As2Te2S (C2/m, #12) / DFT (LDA) (remark: doubtful: it includes the strain energy of another functional's geometry) / enthalpy of mixing ΔH_mix from the C2/m end members As2Te3 and As2S3 34.37 meV atom⁻¹